Simulation summary

Q: What does PBEsol give for the (001) m-zirconium dioxide surface (5.2 Å film)?
A: The surface formation energy is 1.32 J/m^2.
In the lab, ZrO2 (monoclinic, P21/c) shows a mean surface energy of 3.4 J/m² (surface enthalpy, anhydrous surface, averaged over facets, calorimetry on nanoparticles).

Q: What does MACE-MPA-0 (machine-learned potential) give for the (11-20) surface of InGaSb2 (space group P3m1) (6.7 Å film)?
A: The surface formation energy is 0.34 J/m^2.

Q: What does PET-OMAD-S (machine-learned potential) give for the (110) SnSeS surface (space group Imma) (10.6 Å film)?
A: The surface formation energy is 0.33 J/m^2.

Task: estimate the PBE+D3(BJ) result for the (11-20) Ga$_{2}$AlB$_{2}$P$_{5}$ surface (space group R3m) (7.2 Å film) (remark: doubtful: it includes the strain energy of another functional's geometry).
Answer: surface formation energy 0.89 J/m^2

Task: estimate the PET-OMat-S (machine-learned potential) result for the (11-20) surface of AgInS2 (space group P3m1) (8.2 Å film).
Answer: surface formation energy 0.16 J/m^2

Task: estimate the MACE-MPA-0 (machine-learned potential) result for the (11-20) AlCu$_{2}$InO$_{4}$ surface (space group P-3m1) (6.2 Å film).
Answer: surface formation energy 0.64 J/m^2

Task: estimate the MACE-MPA-0 (machine-learned potential) result for the (010) Ti$_{2}$N$_{2}$O surface (space group Cc) (10.2 Å film).
Answer: surface formation energy 1.30 J/m^2

Task: estimate the PBEsol result for the (10-10) Cd$_{3}$SSe$_{2}$ surface (space group P-3m1) (6.8 Å film).
Answer: surface formation energy 0.59 J/m^2

Task: estimate the PBE result for the (010) GeSi$_{3}$C$_{4}$ surface (space group Cm) (7.1 Å film).
Answer: surface formation energy 0.93 J/m^2

Q: What does PBE give for the (010) orthorhombic platinum silicide surface (space group Pnma) (5.5 Å film)?
A: The surface formation energy is 1.40 J/m^2.

Task: estimate the PBE result for the (010) surface of PtNiGeSi (space group P21/m) (7.2 Å film).
Answer: surface formation energy 1.38 J/m^2

Q: What does EAM (force field) give for the (110) surface of B2 CoFe (space group Pm-3m) (11.9 Å film)?
A: The surface formation energy is 1.75 J/m^2.

Q: What does PBEsol give for the (111) gold surface (14.2 Å film)?
A: The surface formation energy is 0.99 J/m^2.
When Au (fcc, Fm-3m) is measured, the mean surface energy is 1.4 J/m² (solid surface tension).

Q: What does PBEsol give for the (110) beta-cobalt aluminide surface (16.1 Å film) (remark: doubtful: it includes the strain energy of another functional's geometry)?
A: The surface formation energy is 2.40 J/m^2.

Q: What does PBE+D4 give for the (11-20) HgCdSe$_{2}$ surface (space group P3m1) (6.6 Å film) (remark: doubtful: it includes the strain energy of another functional's geometry)?
A: The surface formation energy is 0.34 J/m^2.

Task: estimate the RPBE result for the (11-20) TiCrC$_{2}$ surface (space group R-3m) (7.3 Å film) (remark: doubtful: it includes the strain energy of another functional's geometry).
Answer: surface formation energy 2.59 J/m^2

Task: estimate the SevenNet-l3i5+D3(BJ) (machine-learned potential) result for the (100) hafnia surface (space group Pca2$_{1}$) (7.9 Å film).
Answer: surface formation energy 1.51 J/m^2

Task: estimate the MACE-MPA-0 (machine-learned potential) result for the (110) FeCoNi$_{2}$B$_{2}$ surface (space group Fmm2) (3.6 Å film).
Answer: surface formation energy 2.33 J/m^2

Task: estimate the PBE result for the (11-20) copper indium oxide surface (space group P3m1) (7.0 Å film).
Answer: surface formation energy 0.52 J/m^2

Q: What does PET-MAD-S 1.6 (machine-learned potential) give for the (11-20) CdZn$_{2}$SeTe$_{2}$ surface (space group P3m1) (8.5 Å film)?
A: The surface formation energy is 0.25 J/m^2.

Task: estimate the revPBE result for the (101) LaCo$_{2}$Ge$_{2}$ surface (space group I4/mmm) (3.8 Å film).
Answer: surface formation energy 1.31 J/m^2

Task: estimate the SevenNet-0+D3(BJ) (machine-learned potential) result for the (001) surface of Mg2ZnO3 (space group Immm) (9.1 Å film).
Answer: surface formation energy 2.51 J/m^2

Task: estimate the LDA result for the (11-20) surface of Sn2CGe (space group P3m1) (5.9 Å film).
Answer: surface formation energy 0.55 J/m^2

Task: estimate the PBEsol result for the (11-20) dibarium nitride surface (space group R-3m) (11.8 Å film).
Answer: surface formation energy 0.28 J/m^2